MACE-MPA-0 (machine-learned potential) predicts that hexagonal copper germanide (Cu3Ge) in #194 has an E_form of 0.00 eV per atom.